Crystal, Symmetry, System, Functional, Result
V2Sn3Se10, P-3m1, at 4 GPa, DFT (LDA), magnetic moment 0.15 μB/atom
orthorhombic BaPb3S4, Cmmm, -, TPSS, cell volume per atom 28.2 Å^3/atom
tetragonal ZrNi2In5, I4/mmm, -, DFT (LDA), density of states within about 0.2 eV of the Fermi energy 0.371 states/eV per atom
tetragonal Ni12MgSi3, P4/mmm, -, optB86b-vdW, density of states within about 0.4 eV of the Fermi energy 0.872 states/eV per atom; spin polarization ratio near the Fermi energy -8.99 %; largest on-site spin moment 0.181 μB
trigonal TiMo2SSe5, P3m1, -, r2SCAN+rVV10, calculated bandgap 0.00 eV
tetragonal Ca2PbO4, I4/mmm, -, DFT-HSE06, calculated smallest valence-to-conduction band gap at the same k-point 3.388 eV; mh* (harmonic average over directions) 0.604 m₀
MnCu4ZnAlGa, P4/mmm, -, DFT-PBEsol, ρ 7.819 g cm⁻³; average nearest-neighbor distance 2.563 Å; unit-cell edge length a 3.805 Å; cell length c 6.911 Å; average nearest-neighbor distance at the 12-coordinate Al site 2.601 Å
trigonal ZrTi4Se10, P-3m1, at 3 GPa, OFR2, density of states within about 0.4 eV of the Fermi energy 0.330 states/eV per atom
hexagonal UIr3B2, P6/mmm, "+1.5% uniaxial strain along [0001], other dimensions held", DFT-r2SCAN, density of states within about 0.2 eV of the Fermi energy 0.455 states/eV per atom; spin polarization ratio near the Fermi energy 48.89 %; largest on-site spin moment 2.112 μB; ΔE vs. the undeformed cell 3.578 meV/atom; σ_uniaxial (tensile > 0) 5.863 GPa
orthorhombic Rh3Co5, Pmm2, -, DFT-PBEsol, spin polarization ratio near the Fermi energy 1.57 %; largest on-site spin moment 1.770 μB
monoclinic HfAl2F8, C2/m, -1% biaxial strain in the (010) plane, DD-PBE0, calculated smallest valence-to-conduction band gap at the same k-point 5.839 eV
Zr3W2, I4/mmm, +1.6% uniaxial strain along [001], OFR2, density of states within about 0.2 eV of the Fermi energy 1.481 states/eV per atom; ΔE vs. the undeformed cell 1.108 meV/atom; σ_uniaxial (tensile > 0) 1.437 GPa
CaCu2GeS4, I-42m, -, rSCAN, formation energy -0.87 eV per atom
trigonal BaSi2, -, -0.8% uniaxial strain along [11-20], SevenNet-l3i5 (machine-learned potential), ΔE vs. the undeformed cell 0.210 meV/atom; σ_uniaxial (tensile > 0) -0.325 GPa
triclinic C6H6B2F2O4, P-1, -, DFT (LDA), average electron effective mass 1.46 m₀
FeRu4In5, P4/mmm, at 2.5 GPa, DFT-PBEsol, density of states within about 0.2 eV of the Fermi energy 1.107 states/eV per atom; spin polarization ratio near the Fermi energy -27.28 %; largest on-site spin moment 2.111 μB
trigonal NbNi2Rh3Al2, P3m1, -, DFT-r2SCAN, density of states within about 0.2 eV of the Fermi energy 0.641 states/eV per atom
Ge2Sb2Te3S2, Cm, -, DFT-r2SCAN, ρ 5.250 g cm⁻³; average nearest-neighbor distance 2.631 Å; unit-cell edge length a 13.17 Å; b lattice parameter 5.855 Å; cell length c 9.484 Å; conventional unit cell angle β 133.7 degrees
monoclinic Ni3AgSn2Sb, Cm, -, DFT-HSE06, formation energy -0.14 eV per atom
rhombohedral SrPtCuZn, R3m, -, DFT-PBEsol, incompressibility 65 GPa
tetragonal Ca5Au4Mg, P4/mmm, -1.2% uniaxial strain along [001], DFT-r2SCAN, unit-cell edge length a 3.662 Å; cell length c 18.57 Å; ρ 6.751 g cm⁻³; average nearest-neighbor distance 3.141 Å; min. Au–1NN distance 3.082 Å; maximum distance from Au to its first-shell neighbors 3.163 Å
hexagonal Hf6CoSe2, P-62m, -, rVV10, density of states within about 0.2 eV of the Fermi energy 0.566 states/eV per atom; Hill shear modulus 67.60 GPa; VRH Young's modulus 172.4 GPa; elastic modulus C11 204.3 GPa; elastic modulus C12 84.45 GPa; elastic modulus C13 91.20 GPa
Cd2Sn2STe3, P4/mmm, on the lattice of Pb2Sn2STe3, DFT-PBEsol, optical reflectivity at a wavelength of 589 nm 56.74 %; refractive index n (λ = 589 nm) 3.592; optical constant k at λ = 589 nm 3.482; refractive index n (λ = 193 nm) 1.328; optical constant k at λ = 193 nm 1.757
trigonal AlBNSb, P3m1, -, r2SCAN+rVV10, formation energy -0.12 eV per atom